Simulation summary

When the gas-phase reaction MoPhF5 → MoF5 + Ph is calculated with a collision-limit estimate on CCSD(T)//PBE0-D3(BJ) (remark: not checked against measurements), the log10 of an upper bound on the high-pressure rate constant in s⁻¹ at 200 °C is 3.2, the log10 of an upper bound on the high-pressure rate constant in s⁻¹ at 300 °C is 6.1 and the log10 of an upper bound on the high-pressure rate constant in s⁻¹ at 400 °C is 8.1.
When the gas-phase reaction Si(NHMe)(NMe2)3 → Si(NMe2)3 + NHMe is calculated with a collision-limit estimate on ωB97M(2)//PBE0-D3(BJ) (remark: not checked against measurements), the log10 of an upper bound on the high-pressure rate constant in s⁻¹ at 200 °C is -28.5, the log10 of an upper bound on the high-pressure rate constant in s⁻¹ at 300 °C is -20.0 and the log10 of an upper bound on the high-pressure rate constant in s⁻¹ at 400 °C is -14.1.
We ran a collision-limit estimate on PBE0-D3(BJ) on the gas-phase reaction SiH2(thf) → SiH2 + THF (thf: tetrahydrofuran) (remark: not checked against measurements) and found that its log10 of an upper bound on the high-pressure rate constant in s⁻¹ at 200 °C is 6.6, its log10 of an upper bound on the high-pressure rate constant in s⁻¹ at 300 °C is 8.5 and its log10 of an upper bound on the high-pressure rate constant in s⁻¹ at 400 °C is 9.8.
When the gas-phase reaction In(allyl)Me2 → InMe2 + allyl is calculated with a collision-limit estimate on PBE0-D3(BJ) (remark: not checked against measurements), the log10 of an upper bound on the high-pressure rate constant in s⁻¹ at 200 °C is -2.9, the log10 of an upper bound on the high-pressure rate constant in s⁻¹ at 300 °C is 0.9 and the log10 of an upper bound on the high-pressure rate constant in s⁻¹ at 400 °C is 3.5.
We ran a collision-limit estimate on CCSD(T)//PBE0-D3(BJ) on the gas-phase reaction [CaEt2]2 → 2 CaEt2 (remark: not checked against measurements) and found that its log10 of an upper bound on the high-pressure rate constant in s⁻¹ at 200 °C is -8.5, its log10 of an upper bound on the high-pressure rate constant in s⁻¹ at 300 °C is -3.5 and its log10 of an upper bound on the high-pressure rate constant in s⁻¹ at 400 °C is -0.1.
We ran a collision-limit estimate on PBE0-D3(BJ) on the gas-phase reaction GaCl3(CO) → GaCl3 + CO (remark: not checked against measurements; at the collision or kT/h limit) and found that its log10 of an upper bound on the high-pressure rate constant in s⁻¹ at 200 °C is 13.0.
We ran a collision-limit estimate on r2SCAN-D4//PBE0-D3(BJ) on the gas-phase reaction PbEt2 → PbEt + Et (remark: not checked against measurements) and found that its log10 of an upper bound on the high-pressure rate constant in s⁻¹ at 200 °C is 3.8, its log10 of an upper bound on the high-pressure rate constant in s⁻¹ at 300 °C is 6.6 and its log10 of an upper bound on the high-pressure rate constant in s⁻¹ at 400 °C is 8.5.
We ran a collision-limit estimate on r2SCAN-D4//PBE0-D3(BJ) on the gas-phase reaction Zr(SiMe3)Cl3 → ZrCl3 + SiMe3 (remark: not checked against measurements) and found that its log10 of an upper bound on the high-pressure rate constant in s⁻¹ at 200 °C is -5.0, its log10 of an upper bound on the high-pressure rate constant in s⁻¹ at 300 °C is -0.7 and its log10 of an upper bound on the high-pressure rate constant in s⁻¹ at 400 °C is 2.2.